Computed values

crystal	space group	case	functional	remark	result
monoclinic GaInAg2Se2Te2	C2, no. 5	-	DFT-HSE06	-	calculated energy gap 1.13 eV
LaAu2	Imma	(110) surface, 5.9 Å film	DFT-HSE06	doubtful: it includes the strain energy of another functional's geometry	surface energy γ 0.97 J/m2